DFT results

F2 adsorbed on bare rutile SnO2(110), coverage 0.78 per nm², reacted: split into 2 × F (on Sn), 1 F-F bond opened | r2SCAN+rVV10 | length of the shortest adsorbate-to-surface F-Sn bond 1.92 angstrom